DFT results

Task: estimate the HSE06 result for the (010) surface plane of MgCd2STe2 in No. 8 (8.8 Å thick layer).
Answer: valence band maximum below the vacuum level 6.25 eV

Task: estimate the HSE06 result for the (100) surface of AgTl3Te2 in P21/c (9.9 Å film).
Answer: valence band maximum below the vacuum level 4.66 eV

Q: What does r2SCAN give for the (100) surface of In4AlP2Sb3 in C2 (14.6 Å film)?
A: The valence band maximum below the vacuum level is 4.49 eV.

Q: What does HSE12 give for the (100) surface plane of Ag2CdGeS4 in No. 121 (13.9 Å thick layer)?
A: The valence band maximum below the vacuum level is 7.01 eV.

Q: What does LDA give for the (001) surface plane of IrSbTe in No. 198 (12.8 Å thick layer)?
A: The valence band maximum below the vacuum level is 4.98 eV.

Q: What does r2SCAN+SOC give for the (110) surface plane of GeSiC in No. 109 (4.7 Å thick layer)?
A: The valence band maximum below the vacuum level is 3.88 eV.

Q: What does HSE06 give for the (110) surface plane of MgZnS2 in No. 122 (9.8 Å thick layer)?
A: The valence band maximum below the vacuum level is 6.93 eV.

Task: estimate the HSE12 result for Bi at the Pt position (Bi_Pt) in a sheet of HfSnPtS6 (1/4 substitution).
Answer: valence band maximum below the vacuum level 6.89 eV

Q: What does HISS+SOC give for the (010) surface plane of ZnSnAsSb in No. 9 (8.6 Å thick layer)?
A: The valence band maximum below the vacuum level is 5.25 eV.

Task: estimate the LDA result for the (010) surface plane of Y2Zr2O7 (yttrium zirconate) in No. 12 (14.1 Å thick layer).
Answer: valence band maximum below the vacuum level 6.02 eV

Q: What does HSE06 give for the (001) surface plane of ScBiO3 in No. 62 (11.1 Å thick layer)?
A: The valence band maximum below the vacuum level is 5.47 eV.

Q: What does HSE06 give for the (010) surface plane of BeCuGaSe3 in No. 8 (5.7 Å thick layer)?
A: The valence band maximum below the vacuum level is 5.96 eV.

Q: What does r2SCAN+rVV10 give for a sheet of PdGeS3 in Cmc21 (1 layer)?
A: The valence band maximum below the vacuum level is 5.76 eV.

Task: estimate the PBEsol+D3(BJ) result for the (010) surface plane of RbTlCdSe2 in No. 12 (6.6 Å thick layer).
Answer: valence band maximum below the vacuum level 3.92 eV

Task: estimate the TASK result for the (110) surface plane of Cs4KAu5 in No. 123 (11.7 Å thick layer).
Answer: valence band maximum below the vacuum level 3.33 eV

Q: What does HSE12 give for the (100) surface plane of VBiO3 in No. 62 (11.2 Å thick layer) (remark: doubtful: this k-mesh is coarse for a metal)?
A: The valence band maximum below the vacuum level is 5.41 eV.